Computed values

When the reaction N(surface) + 3/2 F2(g) → 3 F(surface) + 1/2 N2(g) on initially clean (10-10) surface of AlN after 2.2 N per nm² have each been replaced by 3 F (surface unit cell of 0.93 nm²) is calculated with HSE06//r²SCAN+rVV10 (remark: not checked against measurements), the mean differential reaction energy over the range from zero to this coverage is -13.81 eV.
When the gas-phase dissociative electron attachment e⁻ + GeH2Me → GeHMe⁻ + H is calculated with PBE0-D3(BJ)//ωB97X-D3(BJ) (remark: not checked against measurements), the thermochemical threshold Eth(0 K) is 1.56 eV.
We ran HSE06-D3(BJ)//r²SCAN+rVV10 on the reaction O-H* + SiH2(NEt2)2 → O-SiH2(NEt2)* + HNEt2 (first ligand exchange) on hydroxylated monoclinic ZrO2(-111) with 4.5 bridging OH/nm² (surface cell area 1.33 nm²) (remark: not checked against measurements) and found that its adsorption energy prior to reaction, negative for binding is -2.33 eV, its reaction energy after desorption of the gaseous product, relative to the separated reactants is -0.83 eV and its reaction energy for the lowest-energy site found, between separated reactants and separated products is -1.54 eV.
We ran r²SCAN+rVV10 on monoclinic (P21/c) ZrO2 with Al on 12.5% of the cation sites and Ta on 12.5% of the cation sites (stress-free, one quasi-random Zr24Al4Ta4O64 cell) and found that its monoclinic β angle is 98.3 deg and its cell volume normalised by the number of cation sites is 33.90 Å^3.
When a surface Si atom (bonded to 3 N, and to Cl of the adsorbate; 0.3 Å below the adsorbate-free surface's top heavy atom) beside intact adsorbed HCl on clean β-Si3N4(0001) surface (coverage = 0.67/nm2) is calculated with r²SCAN+rVV10 (remark: the surface is metastable, as it has a lower form; at best metastable, as a reacted form is lower), the smallest bonded Si–N distance is 1.61 angstrom, the longest Si–N bond is 1.78 angstrom and the d(Si–Cl_ads) is 2.35 angstrom.
We ran rev-vdW-DF2 on adsorbed CH3CHCH2 on Rh(111) and found that its shortest interfacial C–Rh bond, adsorbate C to surface Rh is 2.17 angstrom, its length of the longest C-H bond within the adsorbed species is 1.11 angstrom and its longest intra-adsorbate C-C bond length is 1.50 angstrom.
We ran HSE06 on r²SCAN geometries on an O atom (bonded to 1 In, 1 Ga and 2 Zn; 2.73 Å from the defect) at interstitial H (charge -1; as H on metal; nearest metals Zn at 1.7 Å, In at 1.8 Å, In at 2.7 Å, Zn at 3.3 Å and In at 3.4 Å) in amorphous In-Ga-Zn oxide (In:Ga:Zn = 1:3:6) (remark: such values missed their lab check; a learned potential made the glass; usually not the lowest form at this charge) and found that its nuclear quadrupole coupling constant C_Q of ¹⁷O is -3.64 MHz.
When Pd in an interstitial position (Pd_i) in GaN (under the most favourable growth conditions for the dopant, Δμ_Pd = -1.05 eV relative to the elemental phase) is calculated with r²SCAN with HSE06 band edges (remark: a lower state may be missing; the defect may not keep this charge in a larger cell; an unsure finite-size correction; not checked against measurements), the formation energy (charge +4, Fermi level at VBM) is 5.54 eV.
We ran r²SCAN+rVV10 on r²SCAN geometries on one impact of a neutral 15 eV Ar atom on dimerized Si(100) (2×1) with a single F chemisorbed on every dimer atom (incident along the normal, aimed at a point 0.1 Å from the highest Si atom, on a line that passes 0.59 Å from F 1.5 Å above the top and 0.10 Å from Si at the top, slab at 0 K, at the moment of the greatest force on the projectile) (remark: not checked against measurements; one trajectory, not a mean) and found that its relative potential energy (reference: substrate at rest, projectile far from the surface) is 5.11 eV.
When a Hf atom (in Cl3Hf; bonded to 3 Cl, and to 2 O of the surface) of the adsorbed product of the step O-H* + HfCl4 → O-HfCl3* + HCl on hydroxylated rutile SnO2(110), with 4.7 terminal OH and 4.7 bridging OH per nm² (coverage 0.78 per nm²) is calculated with r²SCAN ΔSCF on r²SCAN+rVV10 geometries (remark: its lab check passed, but had no case like this; its calibration, in a metal, may not carry over; the product may have lower forms; less sure for a transition metal in a compound), the Hf 4f7/2 binding energy (referenced to the vacuum level of the adsorbate-free surface, calibrated to one measured line) is 21.99 eV.
When Sn on Si's site next to a vacancy of Si in 4H-SiC [P63mc] (in the lowest form on its migration path) is calculated with r²SCAN (remark: a rival form or path lies close; not checked against measurements), the ΔV_rel (q = -2, EF = EV) is 13.1 Å^3 and the defect relaxation volume in charge state -2 at EF = E_CBM is 12.4 Å^3.
When the aqueous H2O + Si(OH)3(OGa(OH)2(H2O)) reaction that gives Si(OH)4 + Ga(OH)3(H2O) (undissociated species, c = 1 mol/L, pure H2O as implicit solvent only) is calculated with DLPNO-CCSD(T)/CBS//B3LYP-D4 plus ωB97M-V/SMD solvation (remark: checked against only a few measurements), the ΔrG(25 °C) is 10.4 kJ/mol.
When P42/nmc tetragonal ZrO2 containing 6.25% germanium on the metal sites (in-plane cell vectors of the polar phase's (111) plane scaled by -3% biaxial strain, own orientation of lowest energy, one special quasi-random Zr30Ge2O64 cell) is calculated with LDA (remark: the same calculation in r2SCAN+rVV10 missed its lab check; the tetragonal cell is distorted, and is tetragonal only on average), the energy relative to the antipolar Pbca film is -62.0 meV per formula unit.
We ran rev-vdW-DF2 on CH2CN adsorbed on Al/Co-terminated CoAl(110) and found that its shortest interfacial C–Co bond, adsorbate C to surface Co is 1.92 angstrom, its shortest interfacial C–Al bond, adsorbate C to surface Al is 2.39 angstrom, its shortest interfacial N–Al bond, adsorbate N to surface Al is 1.88 angstrom, its shortest interfacial N–Co bond, adsorbate N to surface Co is 1.93 angstrom, its length of the C–H bond in the adsorbed state is 1.09 angstrom and its r(C–C) within the adsorbate is 1.35 angstrom.
When single Au atom on freestanding 1T-PtSe2 monolayer with one Se vacancy in the top Se layer is calculated with RPBE on r²SCAN+rVV10 geometries (remark: not checked against measurements; from below, a trap on the path costs more to leave), the activation energy for passing through the sheet from above, starting from the landing site is 2.38 eV and the energy barrier for penetration through the sheet from below, measured from the landing site is 1.04 eV.
We ran RPBE//rev-vdW-DF2 on the (111) surface of CuAl [C2/m] (outer planes as cut: Cu2/Al/Al/Cu at depths of 0.0/0.3/0.4/1.1 Å, axes: 12.1 × 4.1 × 6.9 Å) (remark: not checked against measurements) and found that its work function Φ is 4.33 eV.
We ran PBE0-D3(BJ) on gaseous TaBr5 (N2 bath gas at 100 Pa, reactant at 10 Pa) (remark: not checked against measurements) and found that its log10 of the fraction of formula units in monomeric form at equilibrium at 100 °C is 0.0, its log10 of the fraction of formula units in monomeric form at equilibrium at 200 °C is 0.0, its log10 of the fraction of formula units in monomeric form at equilibrium at 300 °C is 0.0 and its log10 of the fraction of formula units in monomeric form at equilibrium at 400 °C is 0.0.
We ran ωB97M-V//r²SCAN+rVV10 on SiH2(NMe2)2 adsorbed on amorphous Al2O3 with 7.2 OH per nm² (coverage 0.90 per nm², intact) (remark: not checked against measurements; one small patch, and a learned potential made the glass; the surface is metastable, as it has a lower form) and found that its electronic adsorption energy ΔE_ads, exothermic negative is -1.51 eV.
We ran optB88-vdW//rev-vdW-DF2 on adsorbed SiCl on Ni(111) (remark: the same calculation in rev-vdW-DF2 missed its lab check) and found that its ΔEf (vs. SiH4(g), HCl(g), H2(g)) is -2.19 eV.
We ran ωB97M-V/SMD//B3LYP-D4 on the HF2⁻-induced splitting of the Si–N bond of the water-solvated silicon nitride cluster Si(NHSiH3)(NH2)2-NHSiH3 (3 added explicit waters, c(etchant) = 1 mol/L, along the associative path) (remark: this method missed its lab check; probably overstates the barrier, as another protonated group would leave first; ωB97M-V's Si-N barriers are far below those from measured etch rates) and found that its largest free energy barrier at 25 °C measured from the reactants or any preceding minimum is 66.1 kJ/mol, its log10(k_Eyring/s⁻¹) per bond at 25 °C with 1 mol/L etchant is 1.2 and its decimal logarithm of the second-order Eyring rate coefficient per bond in dm³ mol⁻¹ s⁻¹ at 25 °C and infinite dilution is 5.7.
When CH3CH* dissociation into CH3* + CH* on the silicon-terminated (210) surface of HfSi (b < c < a setting) is calculated with r²SCAN+rVV10//rev-vdW-DF2 (remark: the same calculation in rev-vdW-DF2 missed its lab check), the activation energy from the adsorbed reactant is 1.64 eV.
When NiSi thermal ALD on Ni/Si-terminated NiSi(111) using CpNi(NO) followed by SiH3N(CH3)2 (doses: 10 Pa for 2 s then 100 Pa for 10 s, with 5 s purges) is calculated with a mean-field microkinetic model on optB88-vdW//rev-vdW-DF2 (worse than guessing on published processes) (remark: this model missed its lab check; the model has no sink for the precursor's carbon, so any that stays limits growth; saturation is unsure, as dense layers rebuild the surface; no growth of NiSi, with solid SiO2 favoured; that may be false, as this functional puts deposition too far uphill), the net growth per cycle (GPC) of Ni at 300 °C is 0.00 atoms/nm² and the net growth per cycle (GPC) of Si at 300 °C is 0.00 atoms/nm².
When t-phase (P42/nmc) ZrO2 with Al and Gd dopants on 3.12% and 3.12% of the cation sites and compensating vacancies on 1.56% of the O sublattice (unstressed, disorder represented by a single Zr30AlGdO63 quasirandom cell) is calculated with LDA (remark: the same calculation in r2SCAN+rVV10 missed its lab check), the E − E_Pca2_1 is -26.5 meV per formula unit.
We ran LDA on Hf0.5Zr0.5O2 in the polar orthorhombic Pca2_1 structure with Ga replacing 3.12% and Sc replacing 3.12% of the cations, charge-balanced by vacancies on 1.56% of the O sites (unstressed, disorder represented by a single Hf15Zr15GaScO63 quasirandom cell) (remark: not checked against measurements) and found that its unit-cell edge length a is 5.184 angstrom, its lattice parameter b is 4.991 angstrom and its c-axis lattice constant is 5.017 angstrom.